DFT results

monoclinic PrN₂ (space group No. 15)
functional: r²SCAN
density: 6.50 g/cc
density of states at the Fermi level: 0.457 per eV per atom

orthorhombic HgZn₃Se₄ (space group No. 25)
functional: r2SCAN+rVV10
density: 6.19 g/cc
decomposition energy (negative if stable): 16 meV/atom
atomisation energy per atom: 2.74 eV/atom

NaBaAlH6 (space group F-43m)
functional: r²SCAN
density: 2.83 g/cc
decomposition energy (negative if stable): 4 meV/atom
atomisation energy per atom: 2.71 eV/atom

K2LiAlH3F3 (space group R-3m)
functional: r2SCAN+rVV10
density: 2.38 g/cc
decomposition energy (negative if stable): -1 meV/atom
atomisation energy per atom: 3.65 eV/atom

YPtGe (space group Pnma)
functional: r²SCAN
density: 10.19 g/cc
decomposition energy (negative if stable): -82 meV/atom
atomisation energy per atom: 5.79 eV/atom
density of states at the Fermi level: 0.39 per eV per atom

rhombohedral Y₂Rh₄TlPb (space group No. 166)
functional: r²SCAN
density: 11.20 g/cc
decomposition energy (negative if stable): 11 meV/atom
atomisation energy per atom: 4.95 eV/atom
density of states at the Fermi level: 0.63 per eV per atom

monoclinic BiSbS₂I₂ (space group No. 11)
functional: r2SCAN+rVV10
density: 5.87 g/cc
decomposition energy (negative if stable): 3 meV/atom
atomisation energy per atom: 2.84 eV/atom

orthorhombic Rb₂PdH₂ (space group No. 43)
functional: r²SCAN
density: 3.39 g/cc
atomisation energy per atom: 2.32 eV/atom

orthorhombic Tl₂IBr (space group No. 51)
functional: r2SCAN+rVV10
density: 7.18 g/cc
decomposition energy (negative if stable): 19 meV/atom
atomisation energy per atom: 2.73 eV/atom

ZnSn2As3 (space group Imm2)
functional: r2SCAN+rVV10
density: 5.53 g/cc
decomposition energy (negative if stable): 95 meV/atom
atomisation energy per atom: 3.07 eV/atom
density of states at the Fermi level: 0.19 per eV per atom

orthorhombic MgCo₂B₂ (space group No. 70)
functional: r²SCAN
density: 5.06 g/cc
decomposition energy (negative if stable): 73 meV/atom
atomisation energy per atom: 4.85 eV/atom
density of states at the Fermi level: 0.08 per eV per atom

monoclinic YNb₃O₆ (space group No. 12)
functional: r²SCAN
density: 5.94 g/cc
atomisation energy per atom: 6.78 eV/atom
density of states at the Fermi level: 0.182 per eV per atom

Tl2FeGaSe4 (space group I-42m)
functional: r2SCAN+rVV10
density: 6.90 g/cc
decomposition energy (negative if stable): 45 meV/atom
atomisation energy per atom: 3.46 eV/atom

orthorhombic V₂Mn₃Si₂ (space group No. 71)
functional: r²SCAN
density: 5.62 g/cc
decomposition energy (negative if stable): 233 meV/atom
atomisation energy per atom: 4.26 eV/atom
density of states at the Fermi level: 0.51 per eV per atom

rhombohedral MoO₂F₂ (space group No. 160)
functional: r²SCAN
density: 3.37 g/cc
atomisation energy per atom: 5.01 eV/atom
measured: MoO2F2 (phase not stated): density 3.5 g/cm³

tetragonal MoOBr₄ (space group No. 79)
functional: r2SCAN+D4
density: 4.49 g/cc